First-principles data

1. reaction Co(tmeda)Cl2* → Co(tmeda)Cl* + Cl* on Co/Si-terminated CoSi(100) precovered with 5.1 CH3 per nm², 1.56 nm² cell, tmeda: tetramethylethylenediamine: rev-vdW-DF2 (remark: the barrier may be too high, as the path starts above the reactants' lowest state) Co-Cl distance in the transition state (breaking bond) 2.94 Å, magnitude of the transition state's imaginary frequency (rigid slab) 89 cm-1, net Bader charge on the adsorbate in the transition state -0.36 e, zero-point correction to the forward barrier 0.04 eV
2. reaction Co(tmeda)Cl2* → Co(tmeda)Cl* + Cl* on Si-terminated CoSi2(111) precovered with 6.1 Co per nm², 1.49 nm² cell, tmeda: tetramethylethylenediamine: rev-vdW-DF2 (remark: the saddle has no imaginary mode on a rigid slab) Co-Cl distance in the transition state (breaking bond) 2.68 Å, net Bader charge on the adsorbate in the transition state -0.36 e, zero-point correction to the forward barrier 0.00 eV